Calculations on amorphous Ga76Zn24 oxide with r2SCAN+rVV10 (remark: a learned potential made the glass) yield an average Born effective charge of Ga of 2.89 e, an average Born effective charge of O of -1.96 e and an average Born effective charge of Zn of 2.12 e. Calculations on amorphous YHfAlOx (Y:Hf:Al = 39:31:30) with r2SCAN+rVV10 (remark: a learned potential made the glass) yield an average Born effective charge of Al of 2.85 e, an average Born effective charge of Hf of 4.69 e, an average Born effective charge of O of -2.29 e and an average Born effective charge of Y of 3.76 e. With r2SCAN+rVV10, we obtain for amorphous Si92B8 oxide (remark: a learned potential made the glass; the cells have voids) an average Born effective charge of B of 2.20 e, an average Born effective charge of O of -1.60 e and an average Born effective charge of Si of 3.22 e. With r2SCAN+rVV10, we obtain for amorphous Si55B24P21 oxide (remark: a learned potential made the glass; the cells have voids) an average Born effective charge of B of 2.28 e, an average Born effective charge of O of -1.55 e, an average Born effective charge of P of 3.37 e and an average Born effective charge of Si of 3.31 e. Calculations on amorphous InSiMgOx (In:Si:Mg = 85:8:7) with r2SCAN+rVV10 (remark: a learned potential made the glass) yield an average Born effective charge of In of 3.21 e, an average Born effective charge of Mg of 2.06 e, an average Born effective charge of O of -2.08 e and an average Born effective charge of Si of 3.26 e. With r2SCAN+rVV10, we obtain for amorphous SiBaOx (Si:Ba = 71:29) (remark: a learned potential made the glass) an average Born effective charge of Ba of 2.60 e, an average Born effective charge of O of -1.75 e and an average Born effective charge of Si of 3.15 e. Calculations on amorphous ZrHfYOx (Zr:Hf:Y = 68:16:16) with r2SCAN+rVV10 (remark: a learned potential made the glass) yield an average Born effective charge of Hf of 4.99 e, an average Born effective charge of O of -2.55 e, an average Born effective charge of Y of 3.99 e and an average Born effective charge of Zr of 5.10 e. Calculations on amorphous Si-B-Al-O-N (cation ratio Si:B:Al = 57:31:12, N/(N+O) = 0.57) with r2SCAN+rVV10 (remark: a learned potential made the glass) yield an average Born effective charge of Al of 2.80 e, an average Born effective charge of B of 2.11 e, an average Born effective charge of N of -2.17 e, an average Born effective charge of O of -1.84 e and an average Born effective charge of Si of 3.23 e.